Calculated properties

| Formula | Space group | System | Method | Remark | Result |
|---|---|---|---|---|---|
| aluminum nitride AlN | - | complex formed by a N self-interstitial and Ge incorporated on the Al sublattice, charge -1, spin 1/2, about Cs symmetry, nucleus: Al with 4 N at 1.87 to 1.89 Å, 4.94 Å from the atom with the most spin, mean of 2 alike | r2SCAN on HSE06 geometries | this charge is never the stable one; the isotropic part lacks core polarization | ²⁷Al isotropic hyperfine coupling constant 15.9 MHz; b(²⁷Al) = (A∥ − A_iso)/2 0.82 MHz |
| Cl-covered Ge(110) | - | neutral N atom on Ge's site, 1.36 nm² cell | HSE06-D3(BJ)//r2SCAN+rVV10 | r2SCAN+rVV10 missed its lab check; includes the strain of a crowded layer | subsurface segregation energy from layer 6 to layer 3, negative if favored -0.27 eV; E_seg(6→4), negative = favourable -0.11 eV; ΔE_seg (6th layer → top layer, Cl from the top-layer site lost as ½ Cl2(g)), negative when favorable -1.08 eV |
| amorphous oxide with a metal composition of In:Ga:Zn = 3:1:1 | - | O atom (bonded to 2 In and 1 Ga at 1.86 to 2.19 Å), melt-quench model no. 6, without defects | r2SCAN | such values missed their lab check; a learned potential made the glass | NQCC C_Q for ¹⁷O 5.15 MHz; quadrupole asymmetry parameter η 0.61 |
| the gas-phase protolysis Ti(NH2)Br3 + NH3 → Ti(NH2)2Br2 + HBr | - | - | r2SCAN-D4//ωB97X-D3(BJ) | the same calculation in ωB97M-V missed its lab check on transition metals' reaction enthalpies | molar reaction enthalpy ΔrH at T = 298 K 70.7 kJ/mol |
| fluorite CeO2 | - | O-site vacancy, total magnetic moment 1 μB for q = +1 and 2 μB for q = 0 | DD-r2SCAN | such values missed their lab check | structural relaxation energy of the q = +1 state from the atomic positions of the q = 0 state 0.53 eV; electron–phonon coupling strength (Huang–Rhys factor) in charge state +1, from the geometry of charge state 0 8.6; energy of the effective phonon mode at charge +1, 1D configuration coordinate for the +1/0 transition 59 meV; energy of the effective phonon mode at charge 0, 1D configuration coordinate for the +1/0 transition 48 meV; spectral width of the emission at T = 0 K (h⁺ capture, initial q = 0) 0.32 eV |
| amorphous HfAl2O5 | - | reaction Hf-O + NH3 → Hf-NH2 + H-O of one molecule with one Hf-O bond, at one 2 Å bond picked as typical, with the attacked Hf bonded to 7 O, and the leaving O to 1 Al and 2 Hf at angles of 103° and 121° to the bond | r2SCAN on r2SCAN+rVV10 geometries | not checked against measurements; a learned potential made the glass; the search is unsure in glasses with a metal | energy of the unreacted molecule adjacent to the bond vs. the isolated molecule and guest-free glass 1.00 eV |
| zinc-blende SiGe | F-43m, #216 | Fe incorporated on the Si sublattice, an ordered alloy, charge -2, spin 2, about Td symmetry, nucleus: Ge with 3 Si at 2.38 to 2.39 Å and 1 Fe at 2.43 Å, 2.43 Å from the atom with the most spin, mean of 4 alike | r2SCAN on HSE06 geometries | the isotropic part lacks core polarization | ⁷³Ge isotropic HF parameter a -7.19 MHz; anisotropic ⁷³Ge hyperfine coupling constant b (A∥ = a + 2b) -1.18 MHz |
| beta-Si3N4 | - | complex formed by Ge incorporated on the Si sublattice and Ge incorporated on the Si sublattice, spin magnetic moments of 1 and 0 μB in charge states -1 and -2, respectively, metastable in charge state -1 | DD-r2SCAN | it has rearranged away from the named sites; one charge is never the lowest (negative U); such values missed their lab check | PL FWHM (0 K, electron capture, initial charge -1) 0.60 eV; spectral width of the emission at T = 0 K (h⁺ capture, initial q = -2) 0.51 eV |
| polar Pca2_1 Hf0.5Zr0.5O2(001) slab between the Ti faces of two TiN(111) electrodes shorted together | - | 8 cation planes thick, ordered alloy, rock-salt TiN strained to fit the film, abrupt single-domain model, polarization counted from cubic fluorite, with 1/6 O added for each outermost cation at its top interface, at the bottom electrode | TASK on r2SCAN+rVV10 geometries | the same calculation in r2SCAN+rVV10 missed its lab check; sensitive to spin; includes any change in the interface's bonding | ΔφBn on switching P from pointing toward the electrode to pointing away from it 0.66 eV |
| Mn at the coincidence interface of Cu(111) with two sheets of 2H-MoS2 | - | one solute atom per 1.04 nm², matched at 19:12 surface cells, rotated by 6.6°, MoS2 strained by -0.2% and -0.2% | r2SCAN+rVV10 | not checked against measurements; an idealized interface, with no sites tried inside the MoS2 | ΔE_seg^s, bulk Cu substitutional site → Cu fracture surface (negative if segregation is favored) -0.14 eV |
| the gas-phase protolysis MoCl4 + H2O2 → Mo(OOH)Cl3 + HCl | - | - | ωB97X-D3(BJ) | - | interatomic distance R(Mo-O) of the newly created bond in the first product 1.88 angstrom; Mo–O Mayer bond order in the first product (new bond) 1.21; Hirshfeld atomic charge of molybdenum in product 1 0.64 e; newly formed H–Cl bond distance in product 2 1.28 angstrom; Mayer's bond order for the new hydrogen-chlorine bond in the second-listed product 0.99 |
| TaI5* → TaI4* + I* on Al3Ta(110), Al-terminated, 3.6 CH3CH(CH2)CH3 nm⁻² precoverage | - | 1.4 nm² of surface per periodic cell | harmonic transition-state theory on optB88-vdW//rev-vdW-DF2 | the same calculation in rev-vdW-DF2 missed its lab check on clean surfaces' barriers; the layer rearranges into a higher form than its reference, and a lower one may exist; any barrier to entering the layer is left out; may be too fast, as any rise to the separated fragments isn't counted | log10 of the reactive sticking coefficient at 300 °C, neglecting site blocking by the layer 0.0 |
| reaction 19 Mo2N(s) + MoH2Cp2(g) → 10 Mo2C(s) + 19 MoN(s) + 6 H2(g) | - | - | rev-vdW-DF2 | this method missed its lab check, putting depositions too far uphill | electronic energy of reaction -7.18 eV; reaction free energy ΔG(T = 200 °C, pi = 1 bar for each gas) -10.01 eV; reaction free energy ΔG(T = 300 °C, pi = 1 bar for each gas) -10.34 eV; reaction free energy ΔG(T = 400 °C, pi = 1 bar for each gas) -10.67 eV |
| the reaction IrCp(CO)2* + O* → Ir(cyclo[CCHCHCHCH])(CO)2* + OH* on Ir(111) precovered with 5.0 O per nm² | - | 1.61 nm² cell | r2SCAN+rVV10//rev-vdW-DF2 | the same calculation in rev-vdW-DF2 missed its lab check on clean surfaces' barriers; the clean surface's cell may differ in width | transition-state energy relative to that on the clean surface, both referenced to the gas phase 0.71 eV |
| rutile SnO2 | P42/mnm | Al on Sn's site next to N on O's site, charge -1, spin 1/2, about C2v symmetry, nucleus: N with 1 Al at 2.03 Å and 2 Sn at 2.11 Å, part of the defect and with the most spin | HSE06 | - | nitrogen-14 hyperfine interaction tensor eigenvalue closest to zero -12.0 MHz; ¹⁴N A-tensor eigenvalue of intermediate magnitude -13.4 MHz; largest-magnitude principal value of the ¹⁴N hyperfine tensor 111 MHz; core spin-polarisation contribution to the ¹⁴N Fermi contact term -42.7 MHz |
| zircon-type HfSiO4 | - | Co incorporated on the Hf sublattice, charge -1, spin 2, about C2v symmetry, nucleus: Co with 6 O at 2.03 to 2.12 Å, part of the defect and with the most spin | PBEsol on HSE06 geometries | transition-metal guests' couplings missed their lab check; the orbital term is left out, and may be large | ⁵⁹Co isotropic hyperfine parameter a -130 MHz; ⁵⁹Co dipolar hyperfine term A_dip (A∥ = A_iso + 2A_dip) 41.3 MHz |
| gallium zinc oxide (amorphous, 5 Ga per 1 Zn) | - | Ga atom (bonded to 4 O and 1 H; to 4 O without the defect; 1.82 Å from the defect) at an O vacancy holding two H (charge 0; as two H on metals; the missing O was bonded to 3 Ga; nearest metals Ga at 1.7 Å, Ga at 1.9 Å, Ga at 2.1 Å, Zn at 2.9 Å and Ga at 3.0 Å) | LAK on r2SCAN geometries | such values missed their lab check; a learned potential made the glass | ⁷¹Ga C_Q 15.0 MHz |
| H-precovered InN(0001), reaction site excepted | - | reaction SiH4(g) + NH2* → NH(SiH3)* + H2(g) (exchange with a surface group; the molecule's Si atom gives one of its own H atoms to the leaving group, and takes the surface's) at a surface In atom, fractional H surface coverage 0.75, In-H at a neighbouring site, slab supercell with 1.30 nm² surface area per side | HSE06-D3(BJ)//r2SCAN+rVV10 | not checked against measurements; the surface rearranged as it relaxed | reaction energy from separated reactants to separated products -0.36 eV |
| α-cristobalite SiO2(101) with 4.9 single silanols per nm² | - | band of the symmetric C-H stretch of CH3 bonded to Si (3 modes per cell) at the reacting site before the step O-SiMe3* + MgCp2 → O-Mg(C5H5)* + Si(C5H5)Me3 (earlier: SiMe3(NMe2) binds at O-H and loses NMe2 as HNMe2), 1.6 nm² cell | rev-vdW-DF2 | - | average bond length for the stretching mode 1.103 angstrom |
| amorphous In-Ga-Zn oxide (In:Ga:Zn = 2:1:1) | - | H atom (neighbours In at 2.02 Å (which has 5 O), Zn at 2.02 Å (3 O), In at 2.09 Å (4 O); nearest O at 2.43 and 2.54 Å) at an O vacancy with one H 2.0 Å away (charge 0; as H on metal; the missing O was bonded to 2 In and 2 Zn; the metals nearest to the vacant site are In at 2.1 Å, In at 2.2 Å, Zn at 2.2 Å, Zn at 2.4 Å and Zn at 3.4 Å) | HSE06 on r2SCAN geometries | a learned potential made the glass; it may ionize in a larger cell; this form is never the stable one in HSE06 | integrated s spin density within the atom's PAW sphere 0.014 electrons |
| (0001)-oriented α-Al2O3 with a hydroxylated surface (15.3 bridging OH sites/nm²) | - | band of the O-H stretch of hydrogen-bonded OH bonded to two Al and Ru (the lower in wavenumber of 2 such; one mode per cell) at the reacting site after the step O-H* + RuCp2 → O-Ru(C5H5)* + CpH, cell covering 1.4 square nanometres | rev-vdW-DF2 | such values missed their lab check in r2SCAN+rVV10; the product may have lower forms | harmonic vibrational wavenumber ν̃ 3346 cm^-1 |
| 6-cation-layer free-standing (0001) slab of hexagonal wurtzite GaN (P63mc) | - | OH⁻/H⁺ adsorbed on the positive/negative polar surface, 2 of each per 2×2 supercell of area 35 Å² | r2SCAN+rVV10 | not checked against measurements; unsure, as the film's gap is nearly or fully closed in r2SCAN+rVV10; sensitive to the arrangement of H | vacuum level difference between the polar faces (positive minus negative) -3.01 eV |
| pristine TiN(100) | - | ordered monolayer of the phosphonic acid C6H2F5O3P (R-PO(OH)2 → RPO3H* + ½ H2, R = pentafluorophenyl), coverage 3.74 molecules nm⁻², 2 per surface cell | rev-vdW-DF2 | this kind of calculation missed its lab check | monolayer thickness (top atom of the uncoated surface to top atom of the molecules, excluding H) 7.7 angstrom |
| CHF3 adsorbed on bare Pd(111) | - | coverage 0.95 per nm², intact | r2SCAN+rVV10 | this method missed its lab check | adsorption energy E_ads (negative = exothermic) -0.32 eV |
| cubic titanium carbide TiC | Fm-3m, #225 | vacancy-assisted K migration, Ti sublattice, paired with V_Ti, rich limits at the elemental references or the onset of spontaneous vacancy formation, other compounds not considered | optB86b-vdW on r2SCAN geometries | the same calculation in r2SCAN missed its lab check; an upper bound; a lower path may be missing; diffusion in real samples may be far faster | Q with thermal equilibrium vacancies (Ti-rich limit) 5.92 eV; Q with thermal equilibrium vacancies (C-rich limit) 5.06 eV |
| P-4m2 GaAlAs2 doped with 1.4×10²¹ cm⁻³ Cd (12.5% of the Al sites) | - | ordered alloy, neutral dopants in a periodic supercell, undoped r2SCAN lattice parameters, without SOC | LAK on r2SCAN geometries | not checked against measurements | distance of EF below the VB edge (undoped host, equal number of holes, jellium countercharge) 0.284 eV |
| 4H-SiC | P6_3mc, #186 | complex formed by antisite Si on the C sublattice and Mg incorporated on the Si sublattice, 4H polytype, charge +1, spin 1/2, on the hexagonal site of Si and the quasi-cubic site of C, about Cs symmetry, nucleus: C with 3 Si at 1.87 to 1.99 Å and 1 Mg at 2.14 Å, 2.33 Å from the atom with the most spin, mean of 2 alike | PBEsol on HSE06 geometries | this charge is never the stable one | carbon-13 contact hyperfine coupling 32.3 MHz; anisotropic ¹³C HFC A_aniso (A∥ = A_iso + 2A_aniso) 6.32 MHz; Voronoi atomic spin population ρ 0.067 electrons |
| reactant complex of the gas-phase ligand exchange Ru(Me-amd)2(CO)2 + AlCl3 → Ru(Me-amd)Cl(CO)2 + Al(Me-amd)Cl2 | - | singlet; Me-amd: N,N'-dimethylacetamidinate | ωB97X-D3(BJ) | - | S_rel (298 K, 1 bar, separated reactants as zero) -214.2 J/(mol K); Hirshfeld group charge Q of the atoms originating from the first reactant 0.38 e |
| beta-Ga2O3 | - | complex formed by Zn incorporated on the Ga sublattice and Mg incorporated on the Ga sublattice, global-minimum configuration found for each charge state | DD-r2SCAN | the spin is unsure; not checked against measurements | relaxation volume ΔV_rel of the 0 charge state 8.3 Å3 |
| GaSb (F-43m) with Si replacing 3.12% of the Ga atoms (5.5×10²⁰ cm⁻³) | - | periodically repeated neutral impurity, at the pure host's r2SCAN+rVV10 lattice constants, SOC not included | LAK on r2SCAN geometries | not checked against measurements | shift of the lowest split CBM level upon doping -0.180 eV; CB-edge spectral weight in the lowest split level 55 %; doping-induced shift of the second-lowest level of the split conduction band edge 0.036 eV; unfolded spectral weight of the second-lowest component of the split conduction band minimum 42 % |
| surface-hydroxylated m-HfO2(-111) (2.3 OH_t and 2.3 OH_br per nm²) | - | Zr atom (in C4H13N2OZr; bonded to O and 2 N, and to 2 O of the surface) of the adsorbed product of the step O-Zr(NMe2)3* + H2O → O-Zr(NMe2)2(OH)* + HNMe2 (earlier: Zr(NMe2)4 binds at O-H and loses NMe2 as HNMe2), surface concentration Γ = 0.76 nm⁻² | r2SCAN ΔSCF on r2SCAN+rVV10 geometries | its lab check passed, but had no case like this; its calibration, in a metal, may not carry over; the product may have lower forms; less sure for a transition metal in a compound | Zr 3d5/2 core-level binding energy (CLBE, from the surface's pre-adsorption vacuum level, aligned to one measured peak) 186.19 eV |
| germanium vacancy close to the Ge(001)/SiO2 interface | - | d = 3.4 Å into Ge from interface 1, 4 bonded Ge neighbours | HSE06 | one site in one model; not converged with the cell's size; this method missed its lab check | effective electron correlation energy, U_eff, of the defect in charge state -2 0.62 eV; effective electron correlation energy, U_eff, of the defect in charge state -3 0.27 eV |